Simulation summary

MS-PBEl run on (001) B4Co4La surface in P4_2/n, 3.8 Å film finished: computed band gap = 0.00 eV
LDA+U run on LaCoC in P42/mmc, Gd substituting for La, 1 in 8 finished: density of states within about 0.4 eV of the Fermi level = 0.711 states/eV per atom, spin polarisation near the Fermi level = 0.60 %, net spin moment of the cell = 7.066 μB, largest spin moment on one atom = 6.904 μB
rMS-RPBEl run on Zr2BiO2 in I4/mmm, (101) surface, 7.1 Å film (remark: doubtful: the gap is so narrow that the bands may be crossed or inverted) finished: computed smallest direct gap = 0.518 eV
r2SCAN+D3(BJ) run on STeW, two-dimensional structure finished: ionization energy = 5.11 eV